First-principles data

| crystal | symmetry | case | method | remark | result |
|---|---|---|---|---|---|
| Y-Ni-In compound Y2Ni2In | Cmmm, orthorhombic | relaxed using the r2SCAN functional, c the shortest axis and b the longest | LAK + Boltzmann transport with a constant mean free path | the same calculation in r2SCAN missed its lab check; so anisotropic that a polycrystal's value can lie far from the mean | 1/(e·abs(mean R_H)) at 295 K 6.95 ×10²² cm⁻³; Hall mobility at 295 K normalized to a 1 nm mean free path 0.624 cm²/(V s) |
| gas-phase reaction WO2F2 → WO2F + F | - | - | CCSD(T)//PBE0-D3(BJ) | - | enthalpy of reaction at 298 K 578.6 kJ/mol |
| bcc Mo | - | Va_Mo, most stable configuration on the diffusion path | PBEsol | this method missed its lab check | trace of the relaxation volume tensor -5.8 Å^3 |
| polar o-phase of Hf0.5Zr0.5O2 (Pca2₁) | - | (001)-oriented film at 0% epitaxial strain, biaxial, one Hf16Zr16O64 special quasirandom structure, uniform switching in which polar layers become spacers and vice versa | r2SCAN | not checked against measurements | polarization reversal barrier 63.1 meV per formula unit; P_sp (half the switching charge along c) 52.0 μC/cm2 |
| amorphous-phase SiO2 | - | one He atom, at the bottleneck of one simulation cell, within a ring of 9 Si and 9 O, centered 2.24 Å from the nearest atom of the unperturbed glass, shortest contact He···O 2.34 Å | r²SCAN on r²SCAN+rVV10 geometries | not checked against measurements; a learned potential made the glass | E_a for permeation (highest transition state on the easiest route through the glass vs. the free gas) 0.24 eV; activation energy for diffusion, from the most stable site to the top of the easiest path through the glass 0.24 eV |
| gaseous MnH | - | name: manganese monohydride | PBE0-D3(BJ)//ωB97X-D3(BJ) | not checked against measurements | vertical electron detachment energy of the anion 0.69 eV |
| baddeleyite-type HfO2 | - | N_i, μ_tot(q = -2) = 1 μB, μ_tot(q = -3) = 0 μB | DD-r²SCAN | one charge is never the lowest (negative U); the same atoms are lower as another defect | (2-/3-) thermodynamic transition level above the valence band edge 3.60 eV; (2-/3-) thermodynamic transition level below the conduction band edge 2.98 eV |
| gaseous AuMe3(PMe3)⁺ | - | doublet, cation of: trimethyl(trimethylphosphine)gold | ωB97X-D3(BJ) | - | highest Hirshfeld spin population on one methyl ligand 0.42; Hirshfeld spin population of coordinated trimethylphosphine 0.02 |